crystal, symmetry, theory, remark, result
montroydite (mercuric oxide), "Pnma, orthorhombic", r2SCAN with spin–orbit coupling, -, valence-band spin-splitting energy 0.00 meV; coefficient α of the SOC-induced valence-band spin splitting 0.00 eV Å; conduction-band spin splitting Δc 0.00 meV; SOC-induced spin-splitting parameter α (conduction band) 0.00 eV Å
monoclinic Sr2UMoO6, "P21/c, monoclinic", r2SCAN+U, -, number of 6d electrons per uranium atom in filled states 1.7; occupied U 6d band centre relative to the VBM -4.55 eV; number of 5f electrons per uranium atom in filled states 2.6; occupied U 5f band centre relative to the VBM -2.05 eV; number of 4d electrons per molybdenum atom in filled states 4.1; occupied Mo 4d band centre relative to the VBM -2.92 eV
Fe4O(PO4)2, P21/c, r2SCAN+U, -, number of 3d electrons per iron atom in filled states 6.2; occupied Fe 3d band centre relative to the VBM -3.55 eV; number of 3p electrons per phosphorus atom in filled states 1.0; occupied P 3p band centre relative to the VBM -7.19 eV; number of 2p electrons per oxygen atom in filled states 5.1; occupied O 2p band centre relative to the VBM -4.90 eV
hexagonal CaHg2, "P6/mmm, hexagonal", r2SCAN, "metallic, and in good metals electrons carry most of the heat", electronic thermal conductivity LσT at 300 K (Wiedemann–Franz) 30 W/(m K); Pugh's ductility index (B/G) 2.26; compressional wave velocity 2.74 km/s; transverse wave speed cT 1.45 km/s; average sound velocity 1.62 km/s; Debye temperature θD 164 K; minimum lattice thermal conductivity 0.37 W/(m K)
monoclinic K3Mg2PaO6, "C2/m, monoclinic", r2SCAN, -, heat of formation -2.70 eV/atom
K3Y3USe8, R-3m, r2SCAN+rVV10, -, electron effective mass for density of states calculations 7.8 mₑ; Nc at 300 K 5.5e+20 per cm³; separation between the lowest conduction band and the next one of the same spin 0.06 eV; hole effective mass mp* 13 mₑ; mh* (DOS) 9.4 mₑ; VB effective density of states at 300 K 7.2e+20 per cm³
triclinic C10H6F4I2N2S, "P-1, triclinic", r2SCAN+rVV10, -, nearest-neighbour C–I distance 2.09 Å
tetragonal Y2Ni3ZnGa4, "P-4m2, tetragonal", r2SCAN, -, "intraband plasma frequency 4.75 eV; vF,rms 5.00 ×10⁵ m/s; product of electrical resistivity ρ and carrier mean free path λ 11.5 ×10⁻¹⁶ Ω m²; minimum plasma energy ħω_p 3.02 eV; highest plasma frequency ωp in any direction 5.41 eV; electrical resistivity times electron mean free path (ρ·λ) for transport along the best axis 8.88 ×10⁻¹⁶ Ω m²"
tetragonal Cs2LiAgF4, "I-4, tetragonal", r2SCAN, -, CBM effective mass 0.61 mₑ
rhombohedral W7Cr, "R-3m, rhombohedral", r2SCAN, -, mean atomic volume 15.4 Å^3/atom
CaLa2YSb4, P2/m, r2SCAN+rVV10, -, resistivity–mean free path product along the worst axis 37.3 ×10⁻¹⁶ Ω m²
monoclinic CsTl2WBr8, "P2/m, monoclinic", r2SCAN+U+rVV10, -, calculated energy band gap 0.00 eV